First-principles data

## WIrO₄ (space group I4₁md, #109), neutral missing W atom (VW), 24 atoms/cell
r²SCAN results
N(E) within ~0.4 eV of E_F: 0.341 states/eV per atom

## Y₂AlSi₂ (space group C2/m, #12), (001) biaxial strain, ε_∥ = +1.5%
r²SCAN results
N(E) within ~0.4 eV of E_F: 0.400 states/eV per atom

## ScNbCS (space group R3m, #160), substitutional B on the C site (BC), with 25% boron
SCAN results
N(E) within ~0.4 eV of E_F: 0.365 states/eV per atom

## Ti₂CSn MAX phase, neutral missing Sn atom (VSn), +1.6% biaxial strain in the (0001) plane of the ordered structure, 32-atom supercell
GGA-PBEsol results
N(E) within ~0.4 eV of E_F: 0.542 states/eV per atom

## CoNiCu2Al6 (space group P3m1), neutral Al vacancy (next to 6 Al, 3 Co and 3 Cu), 30-atom cell
GGA-PBEsol results
N(E) within ~0.4 eV of E_F: 0.317 states/eV per atom

## Li₄AgCuBi₂ (space group R3m, #160), neutral missing Cu atom (VCu), 32 atoms/cell
vdW-DF2 results
N(E) within ~0.4 eV of E_F: 0.105 states/eV per atom

## Ta₃Mo₂C₅ (space group C2/m, #12)
GGA-PBE results
N(E) within ~0.4 eV of E_F: 0.384 states/eV per atom

## Z-phase NbCrN, neutral H interstitial (Hᵢ), 24 atoms/cell
GGA-PBE results
N(E) within ~0.4 eV of E_F: 0.411 states/eV per atom

## beta-LiPb, neutral missing Li atom (VLi), 32 atoms/cell
PBE+D3(BJ) results
N(E) within ~0.4 eV of E_F: 0.352 states/eV per atom

## MnCo₄Ni₃ (space group P4̄m2, #115), substitutional Fe on the Co site (FeCo) (site 3 of 3), with 25% iron
GGA-PBEsol results
N(E) within ~0.4 eV of E_F: 1.212 states/eV per atom
spin polarization P close to the Fermi level: -17.02 %
M_tot per cell: 11.55 μB
largest on-site spin moment: 2.843 μB

## MnP-type NiSi (space group Pnma)
r2SCAN+rVV10 results
N(E) within ~0.4 eV of E_F: 0.256 states/eV per atom

## TiNiAl₄ (space group Amm2, #38), neutral C interstitial (Cᵢ), 36 atoms/cell
DFT-LDA results
N(E) within ~0.4 eV of E_F: 0.467 states/eV per atom